Calculated properties

compound	space group	system	functional	theoretical band gap [eV]
TaVRuAl	F-43m	(110) surface, 8.7 Å film	PBEsol	0.0